Computed values

- (10-11) intermetallic Pd2CuIn4 surface (R-3m), thickness t = 10.9 Å: HSE06 calculated band gap 0.00 eV
- beta-OsP4 (P-1), (001) surface, 11.7 Å film: HISS calculated band gap 1.33 eV [measured: bulk OsP4 (h, triclinic, P-1): band gap 0.6 eV (powder, 450 to 500 K, thermal gap, twice the resistivity activation energy, resistivity vs temperature)]
- (100) intermetallic Y2Au2Pb surface (P42/mnm), thickness t = 11.9 Å: HSE06 calculated band gap 0.00 eV
- hafnium zirconium gold nitride Hf2ZrAuN (P4/mmm): PBEsol calculated band gap 0.00 eV
- ordered Mg0.8Zn0.2Ag, (110)-oriented film, ~9 Å thick, outermost Mg replaced by In: r2SCAN calculated band gap 0.00 eV
- In2B2As3Sb (Cm): r2SCAN+SOC calculated band gap 0.00 eV
- (100) ZrPS surface (P4/nmm), thickness t = 3.6 Å: PBEsol calculated band gap 0.00 eV
- Ti2Mo2Se7Te (Pm): HSE06 calculated band gap 0.00 eV
- intermetallic FeAu4, (101)-oriented film, parent-cubic {551} orientation, with a thickness of about 8 Å: LDA calculated band gap 0.00 eV
- WMoSSe3 (P2/m), ultrathin sheet, 2L: MS1 calculated band gap 1.50 eV
- TaCrN (P31m), (10-10) surface, 8.7 Å film: r2SCAN+rVV10 calculated band gap 0.00 eV
- In2Ga2P3As, (11-20)-oriented film, around 10 Å in thickness, indices relative to the ordered structure's axes, outermost As exchanged for N: HSE06 calculated band gap 1.90 eV